Tl2CeP2S7 (P21/c) was studied in r2SCAN+rVV10, where its mean electron mass equals 31.00 electron masses.
Within r2SCAN+U, K2NaTiF6 (Immm) is found to have a mean Bader basin volume (K) of 19.3 Å³, a mean Bader basin volume (Na) of 7.3 Å³, a mean Bader basin volume (Ti) of 7.8 Å³ and a mean Bader basin volume (F) of 15.4 Å³.
NbPd2Au (Pmmn) was studied in r2SCAN, where its field gradient Vzz (Nb) equals 2.44 ×10²¹ V/m², its field gradient's asymmetry (Nb) equals 0.76, its quadrupole coupling size (Nb) equals 18.9 MHz, its highest NQR line (Nb) equals 3.00 MHz, its field gradient Vzz (Pd) equals 1.24 ×10²¹ V/m² and its field gradient's asymmetry (Pd) equals 0.65.
YBr2Cl (C2/m) was studied in r2SCAN+rVV10 shifted to the HSE06 gap, where its refractive index at 589 nm (at 40° from c) equals 1.82, its refractive index at 589 nm (along b) equals 1.85 and its refractive index at 589 nm (at 20° from a) equals 1.88.
Within r2SCAN, Gd-155 Mossbauer data on NaLi2GdBi2 (P-3m1) is found to have an isomer shift against a source in SmPd3 (Gd) of 0.58 mm/s, a quadrupole coupling (Gd) of -0.59 mm/s, a field gradient Vzz (Gd) of -1.34 ×10²¹ V/m² and a field gradient's asymmetry (Gd) of 0.07.
PrNiB4 (I4/mmm) was studied in r2SCAN, where its states at the Fermi level per eV per atom of its element (Pr 5d) equals 0.45, its states at the Fermi level per eV per atom of its element (Ni 3d) equals 0.71 and its states at the Fermi level per eV per atom of its element (B 2p) equals 0.15.
Rb2AcScS4 (P2/m) was studied in r2SCAN+rVV10, where its electrons per atom (filled shells, Rb 4p) equals 6.0, its band centre from the valence band top (filled shells, Rb 4p) equals -10.29 eV, its electrons per atom (filled shells, Sc 3d) equals 1.5, its electrons per atom (filled shells, Ac 6d) equals 1.8, its electrons per atom (filled shells, Ac 5f) equals 0.5 and its band centre from the valence band top (filled shells, Ac 5f) equals -2.38 eV.
Within r2SCAN, Hf4FeCo3 (I4/mmm) is found to have a reflectance (450 nm) of 49 %, a reflectance (550 nm) of 47 %, a reflectance (633 nm) of 43 % and a reflectance (650 nm) of 43 %.